Simulation summary

- SrTiO3 (perovskite, 4 f.u. cell, 1 La in place of Sr, 1 Al in place of Ti), lowest arrangement found, (001) film clamped to the lattice of SrMoO3, space group P1, pseudocubic axes a ≤ b: GGA-PBEsol (remark: not checked against measurements; for one orientation of the dopants) unit-cell dimension a 3.951 Å, unit cell parameter b 3.951 Å, cell parameter along the c axis 3.801 Å, volume per formula unit 59.33 Å^3, avg. ∠M–X–M (X = anion linking MX₆ octahedra) 167.7 degrees, max. cell-angle deviation from 90° 0.1 degrees
- Ca-Hf co-doped wurtzite AlN with 16.7% Ca and 16.7% Hf on the cation sites, (0001) film, in-plane biaxial strain -2%, a single quasi-random Al32Ca8Hf8N48 configuration: r2SCAN+rVV10 (remark: not checked against measurements) a-axis length 3.232 Å, unit-cell edge c 5.244 Å
- the 180° domain wall on (10-10) in wurtzite Al0.667Mg0.167Ti0.167N, the zigzag inversion boundary IDB*, one random arrangement of 216 sites: r2SCAN+rVV10 a (single domain) 3.189 Å, unit-cell parameter c in the single-domain state 4.987 Å
- perovskite-phase SrHfO3 with Ba occupying 4 of the Sr sites in 8 formula units, Pmm2 structure, single quasi-random cell, no applied stress, pseudo-cubic axes a, b, c from shortest to longest: GGA-PBEsol (remark: not checked against measurements) unit-cell dimension a 4.108 Å, unit cell parameter b 4.111 Å, cell parameter along the c axis 4.134 Å, volume per formula unit 69.80 Å^3, avg. ∠M–X–M (X = anion linking MX₆ octahedra) 164.0 degrees
- Ge [Fd-3m], under a constant hydrostatic pressure of 8 GPa: GGA-PBEsol unit cell dimension a 5.499 Å
- ZrO2 (Pca2₁) doped with Ti at 6.25% of the cation sublattice, (111) film, in-plane biaxial strain +3%, a single quasi-random Zr30Ti2O64 configuration: r2SCAN+rVV10 (remark: not checked against measurements; the polar phase is strongly distorted) a-axis length 5.349 Å, b-axis lattice parameter 5.102 Å, unit-cell edge c 5.106 Å
- layered hexagonal (held flat) ZnO with Mg on 33.3% of the cation sites, clamped to the wurtzite phase's (0001) plane at -3% biaxial strain, one quasi-random Zn32Mg16O48 cell: r2SCAN+rVV10 (remark: not checked against measurements) a-axis length 3.142 Å, unit-cell edge c 5.473 Å
- polar orthorhombic (Pca21) ZrO2 with Ca on 9.38% of the cation sites and compensating vacancies on 4.69% of the O sites, stress-free, one quasi-random Zr29Ca3O61 cell: LDA (remark: not checked against measurements; the polar phase is strongly distorted) a-axis length 5.164 Å, b-axis lattice parameter 5.061 Å, unit-cell edge c 5.078 Å
- Hf0.5Zr0.5O2 (Pca2₁) doped with Ce at 25% of the cation sublattice, cell and ions relaxed to zero stress, single Hf12Zr12Ce8O64 SQS cell: GGA-PBEsol a-axis length 5.301 Å, b-axis lattice parameter 5.149 Å, unit-cell edge c 5.170 Å
- polar orthorhombic (Pca21) Hf0.5Zr0.5O2 with Nb on 12.5% of the cation sites and compensating vacancies on 3.12% of the cation sites, stress-free, one quasi-random Zr14Hf13Nb4O64 cell: r²SCAN (remark: not checked against measurements) a-axis length 5.269 Å, b-axis lattice parameter 5.027 Å, unit-cell edge c 5.071 Å
- V-substituted orthorhombic Pca2_1 ZrO2 (V on 12.5% of cation sites) compensated by vacancies on 3.12% of cation sites, cell and ions relaxed to zero stress, single Zr27V4O64 SQS cell: LDA (remark: not checked against measurements) a-axis length 5.239 Å, b-axis lattice parameter 4.973 Å, unit-cell edge c 5.029 Å
- layered hexagonal (held flat) AlN with Sc on 33.3% of the cation sites, stress-free, one quasi-random Al32Sc16N48 cell: r2SCAN+rVV10 a-axis length 3.428 Å, unit-cell edge c 4.282 Å
- rock salt AlN with Ge on 18.8% of the cation sites and compensating vacancies on 6.25% of the cation sites, stress-free, one quasi-random Al36Ge9N48 cell: LDA (remark: not checked against measurements) a-axis length 4.040 Å
- B3 (zinc blende) GaN substitutionally doped with 8.33 cation% Zn and 8.33 anion% O, cell and ions relaxed to zero stress, single Ga44Zn4N44O4 SQS cell: r2SCAN+rVV10 (remark: not checked against measurements) a-axis length 4.495 Å
- hcp zinc [P63/mmc]: GGA-PBEsol unit cell dimension a 2.610 Å, unit-cell edge length c 4.797 Å [observed: a = 2.665, c = 4.947 Å (293 K)]
- rutile TiO2 with 1 Al for Ti and 1 F for O in 16 formula units, lowest arrangement found, stress-free, space group Cm, the ideal rutile cell's axes a ≤ b: GGA-PBEsol (remark: not checked against measurements) unit-cell dimension a 4.587 Å, unit cell parameter b 4.587 Å, cell parameter along the c axis 2.936 Å, volume per formula unit 30.89 Å^3, max. cell-angle deviation from 90° 0.5 degrees